First-principles data

| Formula | Space group | System | Method | Work function Φ [eV] |
|---|---|---|---|---|
| Co$_{3}$AgCu$_{2}$ intermetallic | P3m1 | (11$\bar{2}$0) slab, 3.8 Å thick | PBEsol | 4.43 |